monoclinic HfO2 [P21/c], interstitial N next to interstitial N, charge +2, at a 3-fold site of O, C1 symmetry | r²SCAN | d(N–N) at the defect: 1.218 angstrom | total spin magnetic moment: 0 Bohr magnetons
clean (10-10)-oriented AlN surface, N atom (bonded to N of the surface) of reacted NF3 (split into N (on N) and 3 × F (on Al)), coverage 1.08 per nm² | r²SCAN+rVV10 (remark: other products may be lower) | distance from N to the surface N atom it is bonded to: 1.10 angstrom | height h above the top non-H atom of the adsorbate-free slab: 1.7 angstrom
Ru(0001)-(2×2) with 0.25 ML of O in hcp sites, N atom (bonded to N and C, and to Ru of the surface) of intact adsorbed benzotriazole, coverage 0.99 per nm² | r²SCAN+rVV10 | length of the N–N bond: 1.35 angstrom | interatomic distance between bonded N and C atoms: 1.36 angstrom | N(adsorbate)-Ru(surface) bond distance: 2.05 angstrom | height h above the top non-H atom of the adsorbate-free slab: 0.7 angstrom
adsorbate-free Co(0001), N atom (in N2; bonded to N, and to Co of the surface) of reacted N2O (split into N2 (on Co) and O (on Co)), coverage 1.19 per nm² | r²SCAN+rVV10 (remark: other products may be lower) | length of the N–N bond: 1.11 angstrom | N(adsorbate)-Co(surface) bond distance: 1.86 angstrom | height h above the top non-H atom of the adsorbate-free slab: 2.0 angstrom
bare α-Al2O3(0001), N atom (bonded to N, and to Al of the surface) of intact adsorbed N2, coverage 0.73 per nm² | r²SCAN+rVV10 | length of the N–N bond: 1.09 angstrom | N(adsorbate)-Al(surface) bond distance: 2.12 angstrom | height h above the top non-H atom of the adsorbate-free slab: 2.3 angstrom
baddeleyite (zirconium(IV) oxide), N-N pair (N_O–N_O), charge +4, at a 3-fold site of O, C1 symmetry | PBEsol at r²SCAN's lattice | d(N–N) at the defect: 1.127 angstrom
0.25 ML O(fcc)/Ir(111)-(2×2), N atom (bonded to N) of intact adsorbed N2, coverage 0.98 per nm² | r²SCAN+rVV10 | length of the N–N bond: 1.11 angstrom | height h above the top non-H atom of the adsorbate-free slab: 1.9 angstrom